Computed values

formula & symmetry & functional & average volume per atom [Å³/atom] \\
\hline
rhombohedral Ca$_{3}$Pd$_{2}$C$_{12}$ & R$\bar{3}$m & r2SCAN & 12.3 \\
Sc5Ta2N8 & Cmcm & r2SCAN & 11.2 \\
tetragonal MgIn$_{2}$Te$_{4}$ & I$\bar{4}$ & r2SCAN+rVV10 & 35.2 \\
tetragonal Sr$_{10}$Mg$_{21}$Ge$_{15}$ & I4/m & LDA & 23.1 \\
YSiBO5 & P3121 & r2SCAN & 10.4 \\
trigonal Ta$_{6}$CN & P$\bar{3}$1c & r2SCAN & 14.9 \\
Zr3C2Po & P63/mmc & r2SCAN & 17.0 \\
Rb8IrSi45 & P-4m2 & r2SCAN & 20.7 \\